[r²SCAN+rVV10] layered hexagonal (held flat) AlN with Hf on 6.25% of the cation sites and compensating vacancies on 2.08% of the cation sites, clamped to the wurtzite phase's (0001) plane at -1% biaxial strain, one quasi-random Al44Hf3N48 cell: mean qB(Al) = 2.52 e, mean qB(Hf) = 2.33 e, mean qB(N) = -2.46 e
[RPBE on r²SCAN geometries] orthorhombic RhSi (rhodium silicide) (Pnma, #62), Y_Si center (remark: not checked against measurements): defect formation energy of dissolved Y, chemical potentials fixed by bulk Y and bulk Si = 1.87 eV
[r²SCAN-D4//ωB97X-D3(BJ)] homogeneous gas reaction in which ReF6 and SiH(CH3)3 swap ligands to yield ReHF5 and SiF(CH3)3 (remark: not checked against measurements; part of the path wasn't followed, so the barrier may be higher; strong spin-orbit coupling is left out): activation enthalpy at 298 K relative to the separated reactants on the doublet surface = 32.3 kJ/mol
[r2SCAN] amorphous In-Zn mixed oxide with a molar In-to-Zn ratio of 1:1, O atom (bonded to 2 In and 2 Zn; 3.19 Å from the defect) at an O vacancy holding one H (charge +1; as H on metal; the missing O was bonded to 1 In and 3 Zn; nearest metals Zn at 2.0 Å, In at 2.2 Å, Zn at 2.3 Å, In at 3.0 Å and Zn at 3.1 Å) (remark: not checked against measurements; a learned potential made the glass; includes a lasting rearrangement of the glass; without the cell's charged background, about 0.2 eV higher per unit of positive charge; with the core hole its sign may differ): O 1s binding energy shift in the initial-state approximation, relative to the O mean in the pristine film = 0.15 eV, initial-state chemical shift of the O 1s XPS binding energy from the same atom's defect-free value = 0.15 eV
[HSE06] near-interfacial O_i defect in an a-HfO2/a-InGaZn4O7 stack, 4.0 Å into the amorphous InGaZn4O7 from interface 2, bonded to 1 O at charge +2, bonded to 4 Zn at charge -2 (remark: one site in one model): net spin polarization N↑ − N↓ in charge state -2 = 0.00 μB, shortest bond length of the O atom, to Zn, charge state -2 = 1.948 angstrom, atomic charge of O in the intrinsic atomic orbital basis, charge state -2 = -1.42 e
[PBE0-D3(BJ) on r²SCAN+rVV10 geometries] amorphous Al2SiO5 network, reaction Si-O + HCl → Si-Cl + H-O of one molecule with one Si-O bond, mean over 2 typical bonds (remark: barely checked against measurements; a learned potential made the glass; probably about 0.2 eV too low, to judge by coupled cluster on molecules; the search is unsure in glasses with a metal; many such bonds gave no path; the molecule may have easier ways to react; at some sites it includes the molecule's move from another atom, where it may react more easily): activation energy Ea from the lowest-energy pre-reaction state at the bond = 2.12 eV
[rev-vdW-DF2//r²SCAN+rVV10] Br-covered Ag(111) at a coverage of 4.6 Br atoms/nm², starting from the clean surface, reaction HBr(g) → Br(surface) + 1/2 H2(g), 0.86 nm² cell (remark: r2SCAN+rVV10 missed its lab check): mean energy of reaction for building up this coverage from zero = -1.19 eV
[r²SCAN on r²SCAN+rVV10 geometries] bare hexagonal La2O3(0001) surface, surface O atom (bonded to 3 La, and to B of the adsorbate; 0.1 Å above the adsorbate-free surface's top heavy atom) beside reacted B2H6 (rearranged), coverage 0.83 per nm² (remark: other products may be lower; a little less sure, as it converged slowly): q_Bader(O) with the core hole (hole charge included) = -0.91 e
[DD-PBE0 on HSE06 geometries] α-aluminium oxide (R-3c, #167), Hf_Al–Si_Al pair, charge -1, spin 1/2, about C3 symmetry, nucleus: O with 4 Al at 1.86 to 1.98 Å, 3.0 Å from the atom with the most spin, mean of 3 alike (remark: this charge is never the stable one): isotropic hyperfine parameter a for ¹⁷O = -33.0 MHz, ¹⁷O anisotropic hfi parameter (A∥ − a)/2 = -3.54 MHz, CQ(¹⁷O) = 2.36 MHz, Voronoi spin population of the atom = 0.042 electrons
[rev-vdW-DF2] Sc(Me-amd)Cp adsorbed on Sc/Si-terminated ScSi(010) (axes c < a < b), Me-amd: N,N'-dimethylacetamidinate: d_min(Sc–Si), adsorbate Sc to surface Si = 2.59 angstrom, d_min(Sc_ads-Sc_surf) = 3.27 angstrom, d_min(N–Sc), adsorbate N to surface Sc = 2.22 angstrom, length of the Sc–N bond in the adsorbed state = 2.28 angstrom, max. C-N bond length (adsorbate) = 1.46 angstrom, max. Sc-C bond length (adsorbate) = 2.47 angstrom
[r²SCAN on r²SCAN+rVV10 geometries] clean (001) face of TiSi2 in the C54 structure, surface Si atom (bonded to Si and 4 Ti, and to C of the adsorbate; 0.1 Å above the adsorbate-free surface's top heavy atom) beside intact adsorbed RuCp2, coverage 0.64 per nm² (remark: the thin slab distorts; the surface is metastable, as it has a lower form; partly dissociated, with a bond stretched by over 18%; a bond of the surface opens): ground-state Bader charge of Si = 0.16 e, q_Bader(Si) with the core hole (hole charge included) = -0.56 e
[HSE06 on r²SCAN geometries] In-Ga-Zn oxide (amorphous, 1:4:1 metal atomic ratio), O atom (bonded to 3 Ga; 2.68 Å from the defect) (the higher in coupling of 2 such) at an O vacancy holding one H (charge +1; as H on metal; the missing O was bonded to 1 In and 2 Ga; nearest metals Ga at 1.8 Å, Ga at 1.9 Å, In at 2.4 Å, Ga at 3.2 Å and Ga at 3.5 Å) (remark: such values missed their lab check; a learned potential made the glass): oxygen-17 quadrupolar coupling C_Q = 6.27 MHz